Formula	Symmetry	System	Functional	Remark	Result
surface-bound CH3CHCH on silicon-terminated tetragonal MoSi2(112)	-	-	RPBE//rev-vdW-DF2	the same calculation in rev-vdW-DF2 missed its lab check	formation energy (against CH4(g) and H2(g)) 2.76 eV
methylated amorphous SiO2 with 2.8 Si-CH3/nm² and 1.4 OH/nm² (model of SiOCH)	-	reaction Ru(tmm)(CO)3 → Ru(tmm)(CO)2* + CO (Ru(tmm)(CO)3 = tricarbonyl(trimethylenemethane)ruthenium) at a full inhibitor layer of HCOOH (bound by HCOOH + OH* → CHO2* + H2O; 1.4 per nm²), A = 1.45 nm² per cell	ωB97M-V//r²SCAN+rVV10	not checked against measurements; one patch of a glass that a learned potential made; the slab may have a lower form	reaction energy (from the separated reactants to the adsorbed products) 0.59 eV; reaction energy (from the separated reactants to the separated products) 0.82 eV
wurtzite aluminium nitride	P6_3mc, no. 186	carbon substituting for nitrogen (C_N), charge state 0, 1 unpaired electron, defect density 1e20 cm⁻³, isotropic average	HSE06 (partly with r²SCAN force constants) + T-matrix and Boltzmann transport	the same calculation in r2SCAN missed its lab check; leaves out scattering by the defect's spin or reorientation; from a small supercell, whose images affect the defect strongly	lattice thermal conductivity at 200 K 210 W/(m K); lattice thermal conductivity at 400 K 120 W/(m K); lattice thermal conductivity at 600 K 85.3 W/(m K)
clean Mo(110) surface	-	one impact of a neutral 25 eV Cl atom, incident along the normal, on a line that passes 0.87 Å from Mo at the top and 0.84 Å from Mo 2.1 Å below the top, slab at 0 K	r²SCAN molecular dynamics	one trajectory, not a mean	kinetic energy of the atoms that stay (at the run's end, after 341 fs) 3.89 eV; gain in potential energy (at the run's end, after 341 fs) 6.63 eV; energy carried off by the damping that stands for the surrounding solid (at the run's end, after 341 fs) 8.04 eV
Al4Ca	I4/mmm, no. 139	single Al self-diffusion hop by the vacancy mechanism, Al(4e) → equivalent Al(4e), d = 2.55 Å, jump vector (0, 0, 0.23) in units of a, b, c	r2SCAN meta-GGA	not checked against measurements	energy barrier 0.33 eV
monoclinic ZrO2	P21/c	Co on Zr's site, net spin 4 μB at charge +1 and 5 μB at charge 0	DD-r²SCAN + one-dimensional multiphonon theory with HSE06 coupling	the same atoms are lower as another defect; the spin is unsure; the host also self-traps holes; from an extrapolated curve; other routes probably dominate; such values missed their lab check badly, and real capture can be far faster	direct multiphonon capture cross-section at 300 K (hole capture at charge 0) 3.8e-17 cm²
production of OH⁻ plus CF3 by dissociative attachment of a free electron to vapor-phase CF3OH	-	parent molecule: trifluoromethanol	CCSD(T)//ωB97X-D3(BJ)	not checked against measurements	thermochemical threshold energy at 0 K 3.10 eV
amorphous multicomponent oxide with In, Ga and Zn cations in a mole ratio of 2:1:1	-	Zn atom (bonded to 4 O; to 5 O without the defect; 2.10 Å from the defect) at an O vacancy (charge +2; the missing O was bonded to 1 In, 1 Ga and 1 Zn; nearest metals Ga at 2.1 Å, Zn at 2.1 Å, In at 2.3 Å, In at 3.7 Å and In at 3.8 Å)	r2SCAN meta-GGA	such values missed their lab check; a learned potential made the glass; the sign means little, as η is near 1	quadrupole coupling C_Q of ⁶⁷Zn -17.2 MHz; field-gradient asymmetry η 0.92
ligand-exchange equilibrium [Si(OH)4] + C4H6O6 ⇌ [Si(C4H5O6)(OH)3] + H2O in water	-	ligand, in any protonation state: L-tartrate	DLPNO-CCSD(T)/CBS//B3LYP-D4 plus ωB97M-V/SMD solvation with no outer waters	not checked against measurements, and ωB97M-V/SMD's mean absolute error on binding constants is 8.1 log units	log10 of the equilibrium constant at 25 °C -1.7
amorphous multicomponent oxide with In, Ga and Zn cations in a mole ratio of 1:1:2	-	Ga atom (bonded to 4 O; 3.37 Å from the defect) at interstitial H (charge +1; as a hydroxyl; nearest metals Ga at 2.5 Å, Zn at 2.6 Å, Zn at 2.6 Å, Ga at 2.7 Å and In at 2.7 Å)	r2SCAN meta-GGA	such values missed their lab check; a learned potential made the glass	quadrupole coupling C_Q of ⁷¹Ga 7.4 MHz; field-gradient asymmetry η 0.41
gaseous Ni(CO)3(PH3)	-	name: tricarbonyl(phosphine)nickel	ωB97M-V//ωB97X-D3(BJ)	not checked against measurements; the double hybrid and the other functionals disagree	vertical ionization energy 7.84 eV; adiabatic ionization energy 7.22 eV
gas-phase EI fragmentation pathway MoO2F2 + e⁻ → MoO2F + F⁺ + 2e⁻	-	-	PBE0-D3(BJ)//ωB97X-D3(BJ)	not checked against measurements	thermochemical threshold energy at 0 K 22.97 eV